Relaxed structures from a DFT study of AlH3(N(CH3)3) adsorbed on Al-terminated RuAl(100) precovered with 2.5 (EtCp) per nm²

They can include metastable forms and reference structures, such as a clean host or a free molecule. Learned potentials proposed many of the starting structures, and made any amorphous part.

A slab (Al73C31H48NRu54), relaxed in rev-vdW-DF2 with the first 72 atoms held:
207
Lattice="12.6974 0 0 0 12.6974 0 0 0 32.5" pbc="T T F"
Al 0 0 6
Al 4.233 0 6
Al 8.465 0 6
Al 2.116 2.116 6
Al 6.349 2.116 6
Al 10.581 2.116 6
Al 0 4.233 6
Al 4.233 4.233 6
Al 8.465 4.233 6
Al 2.116 6.349 6
Al 6.349 6.349 6
Al 10.581 6.349 6
Al 0 8.465 6
Al 4.233 8.465 6
Al 8.465 8.465 6
Al 2.116 10.581 6
Al 6.349 10.581 6
Al 10.581 10.581 6
Ru 2.116 0 7.496
Ru 6.349 0 7.496
Ru 10.581 0 7.496
Ru 0 2.116 7.496
Ru 4.233 2.116 7.496
Ru 8.465 2.116 7.496
Ru 2.116 4.233 7.496
Ru 6.349 4.233 7.496
Ru 10.581 4.233 7.496
Ru 0 6.349 7.496
Ru 4.233 6.349 7.496
Ru 8.465 6.349 7.496
Ru 2.116 8.465 7.496
Ru 6.349 8.465 7.496
Ru 10.581 8.465 7.496
Ru 0 10.581 7.496
Ru 4.233 10.581 7.496
Ru 8.465 10.581 7.496
Al 0 0 8.993
Al 4.233 0 8.993
Al 8.465 0 8.993
Al 2.116 2.116 8.993
Al 6.349 2.116 8.993
Al 10.581 2.116 8.993
Al 0 4.233 8.993
Al 4.233 4.233 8.993
Al 8.465 4.233 8.993
Al 2.116 6.349 8.993
Al 6.349 6.349 8.993
Al 10.581 6.349 8.993
Al 0 8.465 8.993
Al 4.233 8.465 8.993
Al 8.465 8.465 8.993
Al 2.116 10.581 8.993
Al 6.349 10.581 8.993
Al 10.581 10.581 8.993
Ru 2.116 0 10.489
Ru 6.349 0 10.489
Ru 10.581 0 10.489
Ru 0 2.116 10.489
Ru 4.233 2.116 10.489
Ru 8.465 2.116 10.489
Ru 2.116 4.233 10.489
Ru 6.349 4.233 10.489
Ru 10.581 4.233 10.489
Ru 0 6.349 10.489
Ru 4.233 6.349 10.489
Ru 8.465 6.349 10.489
Ru 2.116 8.465 10.489
Ru 6.349 8.465 10.489
Ru 10.581 8.465 10.489
Ru 0 10.581 10.489
Ru 4.233 10.581 10.489
Ru 8.465 10.581 10.489
Al 4.21 0.013 11.975
Al 8.49 0.004 11.973
Al 2.143 2.112 11.975
Al 6.336 2.137 11.985
Al 10.557 2.106 11.971
Al 4.237 4.217 11.967
Al 8.463 4.235 11.973
Al 12.694 4.259 11.967
Al 2.1 6.349 11.966
Al 10.59 6.331 11.967
Al 6.364 6.351 11.968
Al 0.014 8.462 11.969
Al 4.241 8.483 11.966
Al 8.45 8.464 11.966
Al 2.115 10.578 11.972
Al 6.344 10.557 11.966
Al 10.586 10.595 11.965
Al 12.686 12.676 11.984
Ru 12.694 2.123 13.402
Ru 4.226 6.346 13.441
Ru 10.574 8.465 13.446
Ru 6.347 12.692 13.406
Ru 2.113 0.025 13.517
Ru 8.46 2.09 13.516
Ru 2.106 4.214 13.493
Ru 10.61 4.224 13.536
Ru 8.463 6.369 13.534
Ru 2.115 8.444 13.535
Ru 4.26 10.592 13.535
Ru 8.451 10.598 13.49
Ru 4.217 2.142 13.575
Ru 6.327 4.206 13.553
Ru 0.035 6.312 13.582
Ru 6.384 8.502 13.577
Ru 12.68 10.606 13.553
Ru 10.564 12.674 13.567
Al 8.471 4.215 14.74
Al 2.125 10.598 14.745
Al 6.31 6.356 14.763
Al 10.593 6.386 14.788
Al 4.248 8.428 14.781
Al 12.662 8.459 14.764
Al 4.26 0.025 14.861
Al 10.606 2.092 14.851
Al 4.197 4.295 14.89
Al 2.189 6.304 14.906
Al 8.533 8.508 14.91
Al 10.544 10.524 14.86
Al 0.009 0.072 14.96
Al 6.362 2.043 14.967
Al 2.061 2.121 14.995
Al 0.029 4.159 14.986
Al 6.375 10.656 14.983
Al 8.413 12.689 15.001
C 1.11 2.118 16.837
C 7.475 12.684 16.848
C 0.14 0.889 16.876
C 6.517 1.225 16.886
C 0.172 3.359 16.94
C 6.517 11.452 16.935
C 2.732 6 17.131
C 9.012 8.745 17.134
C 5.191 0.674 17.233
C 11.513 1.46 17.218
H 6.533 4.194 17.201
H 10.339 4.6 17.175
C 3.778 4.995 17.224
H 3.932 10.258 17.209
H 0.087 10.628 17.24
C 11.538 2.837 17.303
H 1.68 5.785 17.332
H 7.95 8.922 17.323
C 10.027 9.774 17.267
C 5.191 11.993 17.299
H 3.584 3.934 17.415
H 9.166 6.531 17.433
C 3.348 7.259 17.382
C 9.665 7.498 17.382
H 9.806 10.837 17.401
H 10.633 0.859 17.476
H 4.329 1.287 17.521
C 4.997 5.661 17.522
H 2.823 8.211 17.451
H 0.461 0.086 17.563
H 6.845 2.023 17.574
H 0.533 4.145 17.623
C 4.729 7.056 17.57
C 11.031 7.74 17.595
C 11.259 9.145 17.563
H 6.863 10.654 17.612
H 8.16 0.006 17.719
H 1.819 2.094 17.686
H 9.454 3.163 17.724
C 10.418 3.699 17.812
H 7.116 5.766 17.769
H 11.793 6.987 17.81
H 5.469 7.829 17.784
C 4.061 11.162 17.836
H 3.114 11.73 17.771
C 6.306 5.024 17.893
H 0.674 9.087 17.879
C 12.545 9.817 17.95
C 10.63 4.138 19.27
C 6.32 4.496 19.335
C 4.303 10.731 19.291
H 11.607 4.628 19.402
H 5.226 10.14 19.384
C 12.5 10.389 19.375
H 3.447 2.505 19.547
H 5.565 3.707 19.469
H 11.718 11.159 19.458
H 7.305 4.071 19.582
H 9.848 4.847 19.582
H 0.768 10.847 19.641
H 1.329 0.831 19.684
H 3.47 10.113 19.661
H 0.058 2.073 19.782
H 10.589 3.269 19.946
H 1.508 4.428 19.905
H 4.403 11.612 19.943
H 6.101 5.301 20.053
H 12.278 9.599 20.108
C 0.632 1.339 20.362
Al 2.613 3.452 20.552
H 12.642 0.598 20.807
H 2.939 0.582 21.438
N 1.403 2.031 21.423
H 12.562 3.423 21.817
H 3.406 3.995 21.845
C 2.242 1.048 22.146
C 0.475 2.695 22.366
H 1.61 0.268 22.605
H 12.514 1.95 22.846
H 2.816 1.565 22.925
H 1.056 3.22 23.135

A slab (Al73C31H48NRu54), relaxed in rev-vdW-DF2 with the first 72 atoms held:
207
Lattice="12.6974 0 0 0 12.6974 0 0 0 32.5" pbc="T T F"
Al 0 0 6
Al 4.232 0 6
Al 8.465 0 6
Al 2.116 2.116 6
Al 6.349 2.116 6
Al 10.581 2.116 6
Al 0 4.232 6
Al 4.232 4.232 6
Al 8.465 4.232 6
Al 2.116 6.349 6
Al 6.349 6.349 6
Al 10.581 6.349 6
Al 0 8.465 6
Al 4.232 8.465 6
Al 8.465 8.465 6
Al 2.116 10.581 6
Al 6.349 10.581 6
Al 10.581 10.581 6
Ru 2.116 0 7.496
Ru 6.349 0 7.496
Ru 10.581 0 7.496
Ru 0 2.116 7.496
Ru 4.232 2.116 7.496
Ru 8.465 2.116 7.496
Ru 2.116 4.232 7.496
Ru 6.349 4.232 7.496
Ru 10.581 4.232 7.496
Ru 0 6.349 7.496
Ru 4.232 6.349 7.496
Ru 8.465 6.349 7.496
Ru 2.116 8.465 7.496
Ru 6.349 8.465 7.496
Ru 10.581 8.465 7.496
Ru 0 10.581 7.496
Ru 4.232 10.581 7.496
Ru 8.465 10.581 7.496
Al 0 0 8.993
Al 4.232 0 8.993
Al 8.465 0 8.993
Al 2.116 2.116 8.993
Al 6.349 2.116 8.993
Al 10.581 2.116 8.993
Al 0 4.232 8.993
Al 4.232 4.232 8.993
Al 8.465 4.232 8.993
Al 2.116 6.349 8.993
Al 6.349 6.349 8.993
Al 10.581 6.349 8.993
Al 0 8.465 8.993
Al 4.232 8.465 8.993
Al 8.465 8.465 8.993
Al 2.116 10.581 8.993
Al 6.349 10.581 8.993
Al 10.581 10.581 8.993
Ru 2.116 0 10.489
Ru 6.349 0 10.489
Ru 10.581 0 10.489
Ru 0 2.116 10.489
Ru 4.232 2.116 10.489
Ru 8.465 2.116 10.489
Ru 2.116 4.232 10.489
Ru 6.349 4.232 10.489
Ru 10.581 4.232 10.489
Ru 0 6.349 10.489
Ru 4.232 6.349 10.489
Ru 8.465 6.349 10.489
Ru 2.116 8.465 10.489
Ru 6.349 8.465 10.489
Ru 10.581 8.465 10.489
Ru 0 10.581 10.489
Ru 4.232 10.581 10.489
Ru 8.465 10.581 10.489
Al 4.224 0.005 11.964
Al 2.133 2.122 11.973
Al 6.334 2.122 11.966
Al 10.572 2.112 11.961
Al 0.003 4.247 11.962
Al 4.229 4.217 11.963
Al 8.464 4.233 11.96
Al 2.1 6.342 11.973
Al 10.595 6.343 11.965
Al 6.358 6.353 11.963
Al 0.007 8.46 11.962
Al 4.247 8.472 11.965
Al 8.449 8.471 11.973
Al 2.117 10.582 11.96
Al 6.351 10.567 11.963
Al 10.578 10.594 11.962
Al 8.48 12.69 11.972
Al 12.684 12.69 11.964
Ru 2.109 0.02 13.522
Ru 6.362 0.005 13.467
Ru 0.012 2.109 13.465
Ru 8.457 2.096 13.52
Ru 2.116 4.232 13.536
Ru 6.338 4.204 13.535
Ru 10.589 4.261 13.534
Ru 4.22 6.354 13.464
Ru 8.472 6.368 13.52
Ru 2.124 8.446 13.517
Ru 10.568 8.457 13.47
Ru 4.242 10.553 13.536
Ru 8.465 10.58 13.534
Ru 12.69 10.609 13.533
Ru 4.204 2.13 13.588
Ru 0.026 6.337 13.582
Ru 6.376 8.478 13.585
Ru 10.555 12.686 13.579
Al 10.603 2.127 14.739
Al 8.464 4.232 14.736
Al 6.326 6.338 14.743
Al 12.677 8.476 14.742
Al 2.117 10.58 14.737
Al 4.255 12.688 14.745
Al 12.688 0.055 14.845
Al 6.341 2.058 14.846
Al 0.011 4.184 14.8
Al 4.219 4.285 14.812
Al 4.239 8.406 14.846
Al 10.571 10.534 14.798
Al 6.361 10.632 14.808
Al 2.054 2.126 14.949
Al 2.174 6.341 14.947
Al 10.589 6.405 14.853
Al 8.524 8.474 14.95
Al 8.409 12.687 14.945
C 2.569 6.472 17.137
C 8.03 0.103 17.155
C 1.631 1.985 17.169
H 10.023 2.869 17.238
C 8.912 8.323 17.165
C 0.937 0.724 17.299
C 7.294 1.339 17.309
H 7.737 2.335 17.319
H 6.817 5.359 17.263
H 9.11 6.08 17.286
C 9.595 7.056 17.29
C 3.303 7.71 17.295
H 2.857 8.704 17.312
H 0.518 9.205 17.277
H 3.75 11.776 17.31
H 1.412 12.44 17.3
H 9.092 0.026 17.409
H 2.687 2.1 17.44
C 0.642 3.001 17.444
C 3.524 5.423 17.42
H 1.513 6.392 17.418
H 7.853 8.434 17.423
C 7.077 11.749 17.437
C 12.28 0.985 17.549
H 3.279 4.365 17.527
C 9.907 9.329 17.468
H 7.323 10.69 17.542
C 5.954 1.034 17.572
C 12.092 2.404 17.646
H 0.857 4.064 17.573
C 10.949 7.302 17.551
C 4.641 7.404 17.567
H 9.706 10.396 17.585
H 11.506 0.23 17.7
C 4.784 5.979 17.656
H 11.714 6.541 17.715
H 5.436 8.131 17.744
C 11.146 8.719 17.671
C 5.816 12.306 17.658
H 5.161 1.76 17.759
H 10.956 4.191 17.93
C 10.805 3.1 17.993
C 6.033 5.237 18.041
C 12.434 9.396 18.045
H 4.741 10.484 17.978
H 12.282 10.489 18.037
C 4.562 11.571 18.038
H 5.811 4.157 18.067
C 10.255 2.728 19.375
C 6.608 5.683 19.391
H 6.881 6.749 19.377
H 0.491 7.868 19.421
C 0.282 8.948 19.407
C 4.064 11.948 19.438
H 3.891 0.336 19.502
H 10.103 1.641 19.466
H 3.739 3.065 19.616
H 9.285 3.216 19.557
H 7.516 5.112 19.636
H 1.222 9.469 19.645
H 3.121 11.431 19.678
H 1.58 4.751 20.006
H 1.862 1.168 20.11
H 0.457 2.248 20.235
H 10.948 3.044 20.169
H 5.875 5.53 20.197
H 12.251 9.161 20.204
H 4.811 11.682 20.201
Al 2.872 4.001 20.608
C 1.173 1.651 20.813
H 0.635 0.879 21.391
H 3.648 1.299 21.741
N 1.937 2.538 21.724
H 3.698 4.769 21.758
H 0.271 3.772 22.124
C 2.952 1.751 22.459
C 1.011 3.184 22.681
H 2.468 0.954 23.049
H 3.512 2.417 23.128
H 0.494 2.422 23.29
H 1.579 3.855 23.338

A slab (Al72C28H36Ru54), relaxed in rev-vdW-DF2 with the first 72 atoms held:
190
Lattice="12.6974 0 0 0 12.6974 0 0 0 32.5" pbc="T T F"
Al 0 0 6
Al 4.233 0 6
Al 8.465 0 6
Al 2.116 2.116 6
Al 6.349 2.116 6
Al 10.581 2.116 6
Al 0 4.233 6
Al 4.233 4.233 6
Al 8.465 4.233 6
Al 2.116 6.349 6
Al 6.349 6.349 6
Al 10.581 6.349 6
Al 0 8.465 6
Al 4.233 8.465 6
Al 8.465 8.465 6
Al 2.116 10.581 6
Al 6.349 10.581 6
Al 10.581 10.581 6
Ru 2.116 0 7.496
Ru 6.349 0 7.496
Ru 10.581 0 7.496
Ru 0 2.116 7.496
Ru 4.233 2.116 7.496
Ru 8.465 2.116 7.496
Ru 2.116 4.233 7.496
Ru 6.349 4.233 7.496
Ru 10.581 4.233 7.496
Ru 0 6.349 7.496
Ru 4.233 6.349 7.496
Ru 8.465 6.349 7.496
Ru 2.116 8.465 7.496
Ru 6.349 8.465 7.496
Ru 10.581 8.465 7.496
Ru 0 10.581 7.496
Ru 4.233 10.581 7.496
Ru 8.465 10.581 7.496
Al 0 0 8.993
Al 4.233 0 8.993
Al 8.465 0 8.993
Al 2.116 2.116 8.993
Al 6.349 2.116 8.993
Al 10.581 2.116 8.993
Al 0 4.233 8.993
Al 4.233 4.233 8.993
Al 8.465 4.233 8.993
Al 2.116 6.349 8.993
Al 6.349 6.349 8.993
Al 10.581 6.349 8.993
Al 0 8.465 8.993
Al 4.233 8.465 8.993
Al 8.465 8.465 8.993
Al 2.116 10.581 8.993
Al 6.349 10.581 8.993
Al 10.581 10.581 8.993
Ru 2.116 0 10.489
Ru 6.349 0 10.489
Ru 10.581 0 10.489
Ru 0 2.116 10.489
Ru 4.233 2.116 10.489
Ru 8.465 2.116 10.489
Ru 2.116 4.233 10.489
Ru 6.349 4.233 10.489
Ru 10.581 4.233 10.489
Ru 0 6.349 10.489
Ru 4.233 6.349 10.489
Ru 8.465 6.349 10.489
Ru 2.116 8.465 10.489
Ru 6.349 8.465 10.489
Ru 10.581 8.465 10.489
Ru 0 10.581 10.489
Ru 4.233 10.581 10.489
Ru 8.465 10.581 10.489
Al 12.69 0.007 11.957
Al 2.107 2.123 11.97
Al 6.341 2.118 11.959
Al 10.6 2.104 11.965
Al 0.002 4.231 11.962
Al 4.233 4.224 11.954
Al 8.461 4.247 11.961
Al 2.108 6.352 11.961
Al 6.361 6.352 11.964
Al 10.567 6.353 11.96
Al 0.016 8.459 11.97
Al 4.221 8.48 11.974
Al 8.464 8.457 11.972
Al 2.123 10.571 11.963
Al 6.352 10.582 11.969
Al 10.572 10.589 11.967
Al 4.242 12.687 11.965
Al 8.46 12.687 11.963
Ru 2.133 0.022 13.488
Ru 4.228 2.099 13.51
Ru 8.473 2.133 13.464
Ru 2.116 4.198 13.542
Ru 10.563 4.228 13.497
Ru 6.364 4.262 13.523
Ru 4.241 6.36 13.466
Ru 12.69 6.368 13.521
Ru 6.334 8.44 13.527
Ru 10.601 8.484 13.512
Ru 4.236 10.578 13.544
Ru 8.481 10.581 13.544
Ru 12.684 10.562 13.493
Ru 6.323 0.006 13.56
Ru 12.696 2.121 13.567
Ru 8.433 6.317 13.573
Ru 2.116 8.472 13.597
Ru 10.582 12.681 13.561
Al 4.25 4.232 14.72
Al 2.124 6.325 14.734
Al 10.562 6.357 14.736
Al 0.026 12.68 14.731
Al 8.453 0.038 14.764
Al 6.387 2.15 14.762
Al 10.536 2.121 14.826
Al 12.674 4.251 14.756
Al 8.471 8.445 14.768
Al 2.109 10.626 14.758
Al 6.359 10.557 14.768
Al 2.124 2.064 14.947
Al 8.464 4.182 14.939
Al 4.257 8.452 14.891
Al 12.675 8.472 14.933
Al 10.588 10.551 14.922
Al 4.192 12.691 14.893
Al 6.309 6.366 14.958
H 4.688 1.838 17.061
C 8.545 3.91 17.132
H 3.582 6.628 17.063
H 0.154 10.878 17.074
C 3.788 1.24 17.17
C 2.447 1.758 17.225
H 10.389 6.043 17.156
C 5.823 6.443 17.156
C 4.548 7.114 17.185
C 12.125 10.081 17.188
H 12.184 0.298 17.274
C 9.774 3.164 17.295
H 10.775 3.591 17.264
H 5.923 5.366 17.309
C 12.431 8.695 17.272
C 10.722 10.241 17.268
H 2.217 2.806 17.446
H 8.473 4.978 17.356
H 10.209 11.19 17.441
C 3.732 12.549 17.376
H 6.593 0.152 17.468
C 7.483 2.989 17.467
H 0.732 8.291 17.464
C 10.171 8.937 17.537
H 4.587 11.883 17.482
C 1.595 0.665 17.622
C 9.445 1.845 17.623
H 6.434 3.269 17.586
C 6.78 7.402 17.644
C 11.199 8.003 17.564
C 4.759 8.449 17.558
C 8.027 1.733 17.747
H 12.064 6.057 17.716
H 9.117 8.734 17.702
H 3.982 9.201 17.718
H 7.54 10.268 17.684
C 2.371 12.202 17.663
H 10.147 1.033 17.811
H 7.832 7.177 17.817
H 12.57 1.878 17.934
C 11.084 6.541 17.872
C 6.15 8.626 17.855
C 0.151 0.813 18.003
H 2.035 11.207 17.954
C 7.3 0.516 18.235
C 6.766 9.89 18.378
H 5.99 10.671 18.414
H 8.032 12.401 18.376
C 10.579 6.252 19.292
C 12.541 0.277 19.407
H 5.798 1.557 19.434
H 10.502 5.169 19.472
H 9.585 6.694 19.456
H 0.044 11.896 19.472
C 6.551 0.764 19.552
H 11.486 0.443 19.672
H 8.159 8.964 19.79
C 7.371 9.731 19.78
H 6.028 12.556 19.894
H 11.264 6.686 20.035
H 7.818 10.673 20.132
H 0.471 0.784 20.155
H 7.251 1.079 20.34
H 6.597 9.425 20.499
